Q: What does PET-OMAD-S (machine-learned potential) give for LaGaSe3 (R-3c)?
A: The heat of formation is -1.03 eV per atom.

Q: What does MACE-MPA-0 (machine-learned potential) give for In₂SeS (Pmn2₁) ((001) plane strained biaxially by -0.8%)?
A: The mean atomic volume is 26.7 Å^3/atom.